DFT results

amorphous InGaZnO4 (cooled at 270 K/ps), O atom (neighbours Ga at 1.83 Å (which has 5 O), Zn at 1.90 Å (4 O), Zn at 1.94 Å (4 O); 3.6 Å from the defect) at an O vacancy holding one H (charge +1; as H on metal; the missing O was bonded to 2 In and 2 Ga; nearest metals Ga at 1.9 Å, In at 2.2 Å, Ga at 2.6 Å, In at 2.8 Å and In at 3.5 Å) by DFT (r2SCAN) (remark: such values missed their lab check; a learned potential made the glass) -> ¹⁷O QCC (C_Q) 4.49 MHz, EFG asymmetry parameter η 0.63
amorphous 5:1:6 indium-gallium-zinc oxide, O atom (neighbours In at 2.11 Å (which has 5 O), In at 2.17 Å (5 O), In at 2.20 Å (5 O); 2.7 Å from the defect) at interstitial H (charge -1; as H on metal; nearest metals Zn at 1.7 Å, In at 2.0 Å, In at 2.8 Å, In at 3.0 Å and Zn at 3.1 Å) by LAK on r2SCAN geometries (remark: such values missed their lab check; a learned potential made the glass; usually not the lowest form at this charge) -> ¹⁷O QCC (C_Q) 3.06 MHz, EFG asymmetry parameter η 0.65
amorphous 4:1:1 indium-gallium-zinc oxide, O atom (bonded to 2 Ga and 1 Zn; 3.63 Å from the defect) at interstitial H (charge -1; as H on metal; nearest metals Zn at 1.7 Å, Ga at 1.7 Å, Zn at 2.3 Å, Zn at 2.7 Å and Ga at 3.1 Å) by DFT (r2SCAN) (remark: such values missed their lab check; a learned potential made the glass; usually not the lowest form at this charge) -> ¹⁷O QCC (C_Q) 5.58 MHz, EFG asymmetry parameter η 0.37
amorphous 1:3:2 indium-gallium-zinc oxide, O atom (bonded to 1 In and 2 Zn at 1.94 to 2.10 Å), defect-free, melt-quenched sample 1 by HSE06 on r2SCAN geometries (remark: such values missed their lab check; a learned potential made the glass) -> ¹⁷O QCC (C_Q) 3.27 MHz